DFT results

We ran r2SCAN on r2SCAN+rVV10 geometries on an isolated slab with 3 metal-atom layers built from bulk P42/nmc ZrO2 in the (112) orientation (Miller indices referred to a 3.6 × 3.6 × 5.2 Å cell, clean surface, symmetry-constrained) (remark: not checked against measurements; keeps its phase only while its symmetry is held) and found that its surface energy (mean of both faces) is 1.81 J/m², its energy relative to the bulk monoclinic (P21/c) phase is 1474.4 meV per cation and its magnitude of the difference between its faces' vacuum levels is 0.00 eV.
We ran r2SCAN on r2SCAN+rVV10 geometries on a free-standing (001) film of 7 cation layers cut from tetragonal (P42/nmc) HfO2 (indexed on a 3.6 × 3.6 × 5.2 Å cell, bare) (remark: not checked against measurements) and found that its surface energy (mean of both faces) is 1.49 J/m², its energy relative to the bulk monoclinic (P21/c) phase is 484.3 meV per cation, its energy of the crystal that it was cut from relative to the bulk monoclinic (P21/c) phase is 147.5 meV per cation and its magnitude of the difference between its faces' vacuum levels is 0.01 eV.